Computed values

[ωB97M-V/C-PCM//B3LYP-D4] the aqueous cleavage of the Si-O bond of Si(OH)2F-OSiH3 (a cluster model of SiO2) by NH2O⁻, 3 further explicit waters, etchant at 1 mol/L, associative path (remark: this method missed its lab check): Gibbs energy barrier at 25 °C (largest rise from the reactants or any minimum reached first) = 62.9 kJ/mol, log10 of the Eyring rate per bond in s⁻¹ (25 °C, 1 mol/L of etchant) = 1.8
[ωB97M-V without VV10//ωB97X-D3(BJ)] gaseous AlH2(NH3), name: amminedihydridoaluminium: dipole moment = 5.28 D
[RPBE//rev-vdW-DF2] dissociation of adsorbed CH3N(C)CHCN(CH)CH3 into adsorbed CH3N(C)CHCN(C)CH3 and H on Co(0001) (remark: not checked against measurements): reaction energy (each species adsorbed separately) = -0.29 eV
[r²SCAN] Ga-Zn-O in the amorphous phase (Ga:Zn at. ratio 5:1), O atom (bonded to 2 Ga and 1 Zn at 1.82 to 2.00 Å), pristine structure from quench run 1 (remark: such values missed their lab check; a learned potential made the glass): quadrupole coupling C_Q of ¹⁷O = 5.45 MHz, field-gradient asymmetry η = 0.33
[GGA-PBEsol] 4H-SiC (space group P63mc), Sn migration by the vacancy mechanism, path: the lowest for long-range travel within one plane, on Si's site, paired with a vacancy of Si, charge -2 (remark: a rival form or path lies close; not checked against measurements): migration volume (positive if pressure raises the barrier) = -1.6 Å³
[r2SCAN+rVV10] α-cristobalite SiO2(101) with 4.9 single silanols per nm², C atom (in C12H14Hf; bonded to 3 C and Hf; one of 2 alike) of the adsorbed product of the step O-Hf(MeCp)2(OMe)* + H → O-Hf(MeCp)2* + MeOH (earlier: Hf(MeCp)2Me(OMe) binds at O-H and loses Me as CH4), coverage 0.61 per nm² (remark: the product may have lower forms): shortest bond length C-C = 1.42 Å, longest bond length C-C = 1.50 Å, bond length C-Hf = 2.53 Å, height above the adsorbate-free surface's top heavy atom = 2.0 Å
[HSE06-D3(BJ)//r2SCAN+rVV10] amorphous Al2O3 with 7.2 OH per nm², reaction Mo(MeCp)(CO)2(NO) → Mo(MeCp)(CO)(NO)* + CO (Mo(MeCp)(CO)2(NO) = dicarbonyl(methylcyclopentadienyl)(nitrosyl)molybdenum) at a full inhibitor layer of (dimethylamino)trimethylsilane (bound by SiMe3(NMe2) + H* → SiC3H9* + C2H7N; 2.7 per nm²), 1.11 nm² cell (remark: not checked against measurements; an unconfirmed saddle; one patch of a glass that a learned potential made; the slab has a lower form): transition-state energy (relative to the separated reactants) = 1.93 eV, activation barrier (from the adsorbed state) = 2.74 eV, shift of the transition-state energy by the inhibitor (inhibited less uninhibited surface, each at its best site) = 1.81 eV
[PBE0-D3(BJ)//ωB97X-D3(BJ)] gas-phase dissociation RuCpH → RuH + Cp (remark: not checked against measurements): bond dissociation energy at 0 K = 3.60 eV
[rev-vdW-DF2//r2SCAN+rVV10] bare W(110), reaction Hf(MeCp)2Me(OMe) → C14H19HfO* + H* (by C-H scission; Hf(MeCp)2Me(OMe) = methoxo(methyl)bis(methylcyclopentadienyl)hafnium) at a full inhibitor layer of butanal (bound by butanal → C4H7O* + ½ H2; 4.0 per nm²), 1.48 nm² cell (remark: not checked against measurements): transition-state energy (relative to the separated reactants) = 1.38 eV, activation barrier (from the adsorbed state) = 2.01 eV, shift of the transition-state energy by the inhibitor (inhibited less uninhibited surface, each at its best site) = 3.78 eV
[rev-vdW-DF2] CHNH(ads) → CNH(ads) + H(ads) on Si-terminated NiSi2(111) (remark: this method missed its lab check): activation barrier from the adsorbed reactant = 1.09 eV
[r²SCAN] Co_i in amorphous Si2N2O, total charge 0, sample mean over the set of cells (remark: a learned potential made the glass; the guest binds to a flaw of the glass in some cells): Bader charge of Co (at the start of migration) = 0.17 e, net spin moment (at the start of migration) = 1.7 μB, distance from Co to its nearest atom (at the start of migration) = 1.93 Å, strain energy of the glass (at the start of migration) = 2.79 eV
[LAK on r2SCAN geometries] a-In–Ga–Zn–O with cation ratio In:Ga:Zn = 1:1:4, O atom (bonded to 2 Ga and 1 Zn; 4.00 Å from the defect) at an O vacancy holding two H (charge 0; as two H on metals; the missing O was bonded to 4 Zn; nearest metals Zn at 1.9 Å, Zn at 2.0 Å, Zn at 2.1 Å, Zn at 2.1 Å and Zn at 3.7 Å) (remark: such values missed their lab check; a learned potential made the glass; includes a lasting rearrangement of the glass): quadrupole coupling C_Q of ¹⁷O = 4.92 MHz